Ba₃SrH₆N₂Se₁₂ (P-6), Se-site P (P_Se) (2-fold site), substitution level 1/12 by r²SCAN => substitution energy 0.62 eV
TiRu (R-3m) by DFT-LDA => density of states within about 0.4 eV of the Fermi level 0.289 states/eV per atom
ordered WS₁.₅Se₀.₅ (R3m), neutral W vacancy (V_W) (next to 3 S and 3 Se), supercell of 24 atoms by revTPSS (remark: doubtful: the moment doesn't fit the electron count, so bands are partly filled on this k-mesh) => net spin moment of the cell 1.417 μB, largest spin moment on one atom 0.191 μB
ZrCo₆Si₆ (P6/mmm) by WC => volume 11.8 Å³ per atom